Computed values

Calculations on a-Lu₀.₇Y₀.₃O₁.₂₉N₀.₁₄/GaN with r2SCAN with hybrid band edges (remark: a learned potential made the glass; this method failed a lab check: barrier for electrons) yield a ΔE_c (insulator relative to the semiconductor) of 1.135 eV.

Calculations on a-Si₀.₆Al₀.₄O₁.₅₄N₀.₁₇/4H-SiC with dielectric-dependent PBE0 (remark: a learned potential made the glass) yield a calculated insulator bandgap E_g of 7.857 eV.

With r2SCAN+rVV10, we obtain for the Cu(111)–1L SnO interface an energy per unit area to separate the interface into unrelaxed slabs of 1.262 J/m², an equilibrium interlayer distance d_eq of 2.312 Å, a WF of the contact of 4.895 eV and a sheet-induced vacuum level shift of -1.186 eV.

With r2SCAN+rVV10, we obtain for P6₃/mmc MoSe₂(0001) grown on R3̄m RbLaO₂(0001) a work per unit area to separate the interface into two free surfaces of 0.27 J/m², a shortest interfacial contact distance of 3.42 Å and an interfacial dipole of 2.52 eV.